{"compound": "reaction Rh(EtCp)(chd)* + O* → Rh(cyclo[CH2CHCHCHCHCH])(EtCp)* + OH* on Rh(211) precovered with 7.9 O per nm²", "system": "1.78 nm² cell, chd: 1,3-cyclohexadiene", "method": "harmonic transition-state theory on r²SCAN+rVV10//rev-vdW-DF2", "remark": "the same calculation in rev-vdW-DF2 missed its lab check on clean surfaces' barriers; the layer rearranges into a higher form than its reference, and a lower one may exist; an adsorbate's ring lies on the surface, and has nearly left its metal; the surface itself rearranges; the barrier may be too low, as DFT didn't follow the whole path; the slab's lower magnetic state isn't used; may be too fast, as any rise to the separated fragments isn't counted", "log₁₀(k_1/s⁻¹), forward step, per site with θ = 1 for each adsorbed reactant, T = 200 °C": 8.1, "log₁₀(k_1/s⁻¹), forward step, per site with θ = 1 for each adsorbed reactant, T = 300 °C": 9.0, "log₁₀(k_1/s⁻¹), forward step, per site with θ = 1 for each adsorbed reactant, T = 400 °C": 9.7}
{"compound": "reaction RuCp2* → Ru(cyclo[CCHCHCHCH])(Cp)* + H* on Ru(10-15) precovered with 11.8 H per nm²", "system": "simulation cell of 1.69 nm² in the surface plane", "method": "harmonic transition-state theory on rev-vdW-DF2", "remark": "this method missed its lab check on clean surfaces' barriers; an adsorbate's ring lies on the surface, and has nearly left its metal; may be too fast, as any rise to the separated fragments isn't counted", "log10(k_1/s⁻¹), forward step, T = 200 °C": 9.0, "log10(k_1/s⁻¹), forward step, T = 300 °C": 9.8, "log10(k_1/s⁻¹), forward step, T = 400 °C": 10.3}
{"compound": "the reaction CH3OH* → CH2OH* + H* on Ir(111) precovered with 7.8 CO per nm²", "system": "1.03 nm² cell", "method": "harmonic transition-state theory on rev-vdW-DF2", "remark": "this method missed its lab check on clean surfaces' barriers; the layer rearranges into a higher form than its reference, and a lower one may exist", "log10(k_1/s⁻¹), forward step, T = 200 °C": 3.3, "log10(k_1/s⁻¹), forward step, T = 300 °C": 5.0, "log10(k_1/s⁻¹), forward step, T = 400 °C": 6.1, "300 °C reverse rate constant per site at unit coverages, log10(k/s⁻¹)": 5.1, "log10 of the reactive sticking coefficient at 300 °C, neglecting site blocking by the layer": -8.8}
{"compound": "decomposition of *Mo(PF₃)₆ to *Mo(PF₃)₅ and *PF₃ on CO-modified Mo(110) (CO coverage 8.0 nm⁻²)", "system": "simulation cell of 1.75 nm² in the surface plane", "method": "harmonic transition-state theory on RPBE//rev-vdW-DF2", "remark": "may be too fast, as any rise to the separated fragments isn't counted; the reactant is unbound in this method, so this means little", "log10(k_1/s⁻¹), forward step, T = 200 °C": -2.4, "log10(k_1/s⁻¹), forward step, T = 300 °C": 0.4, "log10(k_1/s⁻¹), forward step, T = 400 °C": 2.4}
{"compound": "reaction Cu(hfac)(vtms)* → Cu(CF3C(O)CC(CF3)O)(vtms)* + H* on Al-terminated θ-CuAl2(001) precovered with 1.6 hfac per nm²", "system": "1.83 nm² cell, hfac: hexafluoroacetylacetonate, vtms: vinyltrimethylsilane, SiC5H12", "method": "harmonic transition-state theory on RPBE//rev-vdW-DF2", "remark": "the surface itself rearranges; the layer rearranges into a higher form than its reference, and a lower one may exist; may be too fast, as any rise to the separated fragments isn't counted; the reactant is unbound in this method, so this means little", "log10(k_1/s⁻¹), forward step, T = 200 °C": -15.1, "log10(k_1/s⁻¹), forward step, T = 300 °C": -10.2, "log10(k_1/s⁻¹), forward step, T = 400 °C": -6.8}